Computed values

r²SCAN run on Si (Fd-3m), Pb on Si's site at the 90° Shockley partial, Burgers vector 1/6⟨112⟩, line along ⟨110⟩, glide plane (111), core structure: glide set, with the double-period reconstruction, one defect per 15.4 Å of line finished: distance between lead and its closest atom in the bulk, charge 0 = 2.58 Å, net charge on the lead atom from Löwdin population analysis, for the bulk defect with total charge 0 = 0.08 e, relaxation volume Ω_rel in the bulk for charge state 0 = 14.3 Å³